DFT results

crystal  symmetry  functional  result
LaAgSe<sub>2</sub>  P2/m  PET-OMat-S (machine-learned potential)  G<sub>H</sub> 16.53 GPa; aggregate Young's modulus Y (VRH) 43.69 GPa; Poisson's ratio (Hill) 0.322; longitudinal wave speed c<sub>L</sub> in a polycrystal 3.304 km/s; polycrystalline shear wave velocity 1.695 km/s; Debye temperature from elastic constants 183.6 K
CuCdInS3  Cm  SevenNet-l3i5 (machine-learned potential)  G<sub>H</sub> 18.83 GPa; aggregate Young's modulus Y (VRH) 50.97 GPa; Poisson's ratio (Hill) 0.353; longitudinal wave speed c<sub>L</sub> in a polycrystal 4.245 km/s; polycrystalline shear wave velocity 2.022 km/s; Debye temperature from elastic constants 237.2 K
HgCd<sub>2</sub>S<sub>2</sub>Se  I-4m2  LDA  G<sub>H</sub> 16.59 GPa; aggregate Young's modulus Y (VRH) 45.87 GPa; elastic stiffness c11 94.62 GPa; elastic stiffness c12 42.86 GPa; elastic stiffness c13 58.83 GPa
Be<sub>3</sub>Cd<sub>2</sub>Zn<sub>2</sub>Te<sub>7</sub>  R3m  PET-OMAD-S (machine-learned potential)  G<sub>H</sub> 22.91 GPa; aggregate Young's modulus Y (VRH) 59.51 GPa; elastic stiffness c11 79.68 GPa; elastic stiffness c12 31.04 GPa; elastic stiffness c13 30.35 GPa; elastic stiffness c33 103.2 GPa
PbRuF<sub>6</sub>  R-3  SevenNet-0 (machine-learned potential)  G<sub>H</sub> 8.17 GPa; aggregate Young's modulus Y (VRH) 18.96 GPa; elastic stiffness c11 17.31 GPa; elastic stiffness c12 -0.88 GPa; elastic stiffness c13 9.00 GPa; elastic stiffness c33 24.90 GPa
YSc<sub>2</sub>Ni<sub>3</sub>  P4/mmm  PET-OMat-S (machine-learned potential)  G<sub>H</sub> 36.31 GPa; aggregate Young's modulus Y (VRH) 96.80 GPa; elastic stiffness c11 141.7 GPa; elastic stiffness c12 72.44 GPa; elastic stiffness c13 72.30 GPa; elastic stiffness c33 151.1 GPa
cubic antiperovskite Sr3SiO  Pm-3m  BEEF-vdW  G<sub>H</sub> 38.31 GPa; aggregate Young's modulus Y (VRH) 90.10 GPa; elastic stiffness c11 99.58 GPa; elastic stiffness c12 19.72 GPa; elastic stiffness c44 37.26 GPa; Poisson's ratio (Hill) 0.176
BeHg<sub>2</sub>ZnTe<sub>4</sub>  R3m  PET-OMat-S (machine-learned potential)  G<sub>H</sub> 17.65 GPa; aggregate Young's modulus Y (VRH) 46.06 GPa; elastic stiffness c11 60.74 GPa; elastic stiffness c12 24.96 GPa; elastic stiffness c13 25.63 GPa; elastic stiffness c33 83.64 GPa
CdZnGeSe<sub>4</sub>  I-4  PBEsol  G<sub>H</sub> 18.57 GPa; aggregate Young's modulus Y (VRH) 48.05 GPa; elastic stiffness c11 62.89 GPa; elastic stiffness c12 44.04 GPa; elastic stiffness c13 25.97 GPa
TaHfSi<sub>2</sub>P<sub>2</sub>  P4mm  PET-OMAD-S (machine-learned potential)  G<sub>H</sub> 101.3 GPa; aggregate Young's modulus Y (VRH) 249.5 GPa; elastic stiffness c11 266.6 GPa; elastic stiffness c12 99.51 GPa; elastic stiffness c13 84.62 GPa; elastic stiffness c33 326.8 GPa
Zr<sub>4</sub>InO<sub>2</sub>Se  P-6m2  SevenNet-0 (machine-learned potential)  G<sub>H</sub> 56.39 GPa; aggregate Young's modulus Y (VRH) 153.7 GPa; elastic stiffness c11 241.3 GPa; elastic stiffness c12 125.4 GPa; elastic stiffness c13 171.4 GPa; elastic stiffness c33 294.4 GPa
Hf4CB3  P4/mmm  MACE-MPA-0 (machine-learned potential)  G<sub>H</sub> 101.5 GPa; aggregate Young's modulus Y (VRH) 259.6 GPa; elastic stiffness c11 322.8 GPa; elastic stiffness c12 180.0 GPa; elastic stiffness c13 77.33 GPa; elastic stiffness c33 439.8 GPa